Q: What does TPSSh give for Sb at the Ni position in LiNbO3-type nickel(II) titanate (1 in 8) (remark: not the ground state)?
A: The theoretical widest band gap in the vicinity of the Fermi level is 1.723 eV, the theoretical HOMO-LUMO energy gap ΔE$_{HL}$ is 0.000 eV, the net spin magnetic moment per cell is 13 Bohr magnetons and the maximum local spin moment is 1.627 Bohr magnetons.

Task: estimate the BEEF-vdW result for Na substituting for Fe in FeCo2Ga (space group Fm-3m) (1 in 8) (remark: doubtful: it includes the strain energy of another functional's geometry).
Answer: substitution energy 2.70 eV

Q: What does HSE12s give for a (001) slab of Sc-Ti-Ir compound ScTiIr (space group Pnma) (7.7 Å film)?
A: The work function Φ is 3.14 eV.

Task: estimate the MS-PBEl result for a 2D form of manganese rhodium chloride MnRhCl$_6$ (space group C2) (1 layer).
Answer: E$_{vac}$ − E$_{CBM}$ 5.98 eV

Task: estimate the PBEsol+D3+SOC result for a 2D form of ordered In$_{0.5}$Ga$_{0.5}$S$_{0.75}$Se$_{0.25}$ (space group Cm) (1 layer) (remark: doubtful).
Answer: E$_{vac}$ − E$_{CBM}$ 4.37 eV

Task: estimate the r²SCAN result for the (010) surface of WMo (space group Cmme) (4.5 Å film).
Answer: surface energy γ 3.11 J/m^2

Task: estimate the PBEsol+DMFT result for the titanium cobalt sulfide Ti$_6$CoS$_2$ (space group P31m).
Answer: largest long-lived d-shell local moment in the paramagnetic state 0.156 Bohr magnetons and max. instantaneous d moment 1.630 Bohr magnetons

Task: estimate the N12 result for Lu at the Sc position in a sheet of scandium oxybromide (1 in 8).
Answer: E$_{vac}$ − E$_{CBM}$ 3.89 eV

Q: What does GGA-PBEsol give for the YHOS(010) surface (space group P2$_1$/m) (3.9 Å film)?
A: The ionization energy is 5.19 eV.

Task: estimate the r²SCAN+D4 result for neutral Vac_I (site 2 of 2) in rhombohedral RbK₂LaI₆ (space group R3, No. 146) (supercell size: 30 atoms, reference: pure elements) (remark: doubtful: it includes the strain energy of another functional's geometry).
Answer: ΔE$_f$ 3.85 eV

Task: estimate the HSE result for a neutral Co-on-Pd antisite in CoPdO3 (space group R-3) (40-atom cell, from the pure elements) (remark: doubtful: it includes the strain energy of another functional's geometry).
Answer: ΔE$_f$ -6.69 eV

Q: What does r²SCANh give for Si at the Ge position in Bi$_2$Ge$_3$O$_9$ (space group P6$_3$/m) (1 in 6)?
A: The theoretical widest band gap in the vicinity of the Fermi level is 4.510 eV and the theoretical HOMO-LUMO energy gap ΔE$_{HL}$ is 4.510 eV.

Task: estimate the r²SCAN result for a (001) slab of manganese nickel germanide MnNiGe (space group Pnma) (7.0 Å film).
Answer: work function Φ 4.35 eV

Task: estimate the GGA-PBEsol result for the potassium sodium yttrium chloride KNa$_2$YCl$_6$ (space group R$\bar{3}$).
Answer: Hill-averaged shear modulus G$_H$ 8.26 GPa, Young's modulus E in the Hill approximation 21.71 GPa, stiffness matrix element C11 27.69 GPa, stiffness matrix element C12 13.06 GPa, stiffness matrix element C13 15.62 GPa and stiffness matrix element C33 32.77 GPa

Q: What does HSE give for Si at the As position in Ga$_6$N$_2$P$_3$As (space group P3m1) (1 in 4) (remark: doubtful)?
A: The net spin magnetic moment per cell is 0.499 Bohr magnetons and the maximum local spin moment is 0.093 Bohr magnetons.

Task: estimate the r²SCAN result for Se substituting for C in Mo2GaC MAX phase (space group P63/mmc) (1 in 8).
Answer: substitution energy 2.56 eV